Computed values

When C<sub>12</sub>H<sub>22</sub>O<sub>2</sub> (No. 4) is calculated with r²SCAN+rVV10 shifted to the HSE06 gap, the principal index of refraction at λ = 589 nm with vibration direction 43° from c is 1.59, the n(589 nm) at 40° from the a axis is 1.63 and the index of refraction along b at a wavelength of 589 nm is 1.63.
We ran r²SCAN+rVV10 shifted to the HSE06 gap on PdMgKCl<sub>6</sub> (No. 5) and found that its n(589 nm) at 35° from the a axis is 1.96, its index of refraction along b at a wavelength of 589 nm is 2.00 and its principal index of refraction at λ = 589 nm with vibration direction 33° from c is 2.13.
We ran r²SCAN+U shifted to the HSE06 gap on CoCrO4 (Cmcm) and found that its a-axis refractive index at 589 nm is 2.60, its index of refraction along b at a wavelength of 589 nm is 2.66 and its refractive index along the c axis at 589 nm is 2.47.
When HoTbO<sub>2</sub>Br<sub>2</sub> (No. 99) is calculated with r²SCAN+rVV10 shifted to the HSE06 gap, the RI at 589 nm (polarization ⊥ c) is 2.06 and the refractive index along the c axis at 589 nm is 1.96.